Calculated properties

potassium metaborate (KBO2) (R-3c) by r2SCAN+rVV10 -> density 2.48 g/cm³, energy above competing phases -48 meV/atom, cohesive energy 5.71 eV/atom; vs experiment: density = 2.3 g/cm³ (298 K)